Calculated properties

N-site As adjacent to a missing N atom in wurtzite gallium nitride (charge 0, spin 1/2, about Cs symmetry, nucleus: Ga with 2 N at 1.96 to 1.97 Å, 1 As at 2.31 Å and 1 Ga at 2.61 Å, 3.15 Å from the atom with the most spin) was studied in HSE06 (remark: the isotropic part lacks core polarization), where its ⁶⁹Ga A-tensor eigenvalue of least magnitude equals 1018 MHz, its intermediate-magnitude principal value of the ⁶⁹Ga hyperfine tensor equals 1020 MHz and its largest-magnitude principal value of the ⁶⁹Ga hyperfine tensor equals 1120 MHz.